Computed values

[AM05] MoZrSi (space group I4/mmm, No. 139) (remark: doubtful: it includes the strain energy of another functional's geometry): E − E(Pnma) = 82.52 meV atom⁻¹
[RPA@r2SCAN] WP (space group Fm-3m, No. 225): E − E(Pnma) = 811.7 meV atom⁻¹
[DFT-LDA] CoTa (space group Immm, No. 71) (remark: doubtful: it includes the strain energy of another functional's geometry): E − E(Pnma) = 58.04 meV atom⁻¹